formula & system & functional & remark & O 1s XPS binding energy shift (initial-state approximation) referenced to the mean of all O sites in the defect-free film [eV] & change in the atom's initial-state O 1s binding energy on introducing the defect [eV] \\
\hline
melt-quenched amorphous InGaZnO$_4$ (quench rate 3 K/ps) & O atom (bonded to 1 In, 2 Ga and 1 Zn; 3.78 Å from the defect) at an O vacancy (charge +2; the missing O was bonded to 3 Ga; nearest metals Ga at 1.7 Å, Ga at 2.1 Å, Ga at 2.7 Å, Ga at 2.7 Å and In at 3.3 Å) & DFT-r2SCAN & not checked against measurements; a learned potential made the glass; includes a lasting rearrangement of the glass; without the cell's charged background, about 0.2 eV higher per unit of positive charge; with the core hole its sign may differ & 0.21 & -0.18 \\